rev-vdW-DF2//r2SCAN+rVV10 gives HfI4 adsorbed on OH-terminated amorphous SiO₂ (4.1 OH nm⁻²) (1.45 nm² supercell) (remark: not checked against measurements; one patch of a glass that a learned potential made; the reference surface relaxed to a lower form; the slab has a lower form) a molecular adsorption energy (negative if bound) of -1.09 eV. transition-state theory on r2SCAN+rVV10 gives an isolated copper adatom at an A step on Cu(111) (remark: this method missed its lab check on barriers; the prefactor is assumed, and may be tenfold off) a rate per path of descending the step by exchange (25 °C) of 100000 s⁻¹, a rate per path of descending the step by exchange (100 °C) of 3e+06 s⁻¹, a rate per path of descending the step by exchange (250 °C) of 1.4e+08 s⁻¹ and a rate per path of descending the step by exchange (400 °C) of 1.2e+09 s⁻¹. RPBE//rev-vdW-DF2 predicts that an adlayer of tmeda on Al/Co-terminated CoAl(110) (1.6 nm² cell, tmeda: tetramethylethylenediamine) (remark: not checked against measurements) has a mean adsorption energy per adsorbate (negative if bound) (0.6 per nm²) of 0.17 eV, a mean adsorption energy per adsorbate (negative if bound) (1.3 per nm²) of 0.37 eV and a mean adsorption energy per adsorbate (negative if bound) (1.9 per nm²) of 0.45 eV. RPBE//rev-vdW-DF2 predicts that the reaction CF2O* → CFO* + F* on Ir(111) (remark: the reactant is unbound in this method, so this means little) has an activation barrier from the adsorbed reactant of 0.04 eV.